| compound | system | theory | remark | Sc(film)–Rh(electrode) contacts per unit interface area [per nm²] | minimum d(Sc–Rh) across the interface (film Sc, electrode Rh) [angstrom] | mean interfacial bond length between film Sc and electrode Rh [angstrom] |
|---|---|---|---|---|---|---|
| wurtzite Al0.67Sc0.33N(0001) film sandwiched between two Rh(110) electrodes under short-circuit boundary conditions | 8 cation planes thick, ordered alloy with zigzag chains of the rarer cation, fcc Rh strained to fit the film, abrupt single-domain model, at the interface that the polarization points toward | r²SCAN+rVV10 | not checked against measurements; the electrode is strained by up to 5.0% | 14.5 | 2.52 | 3.00 |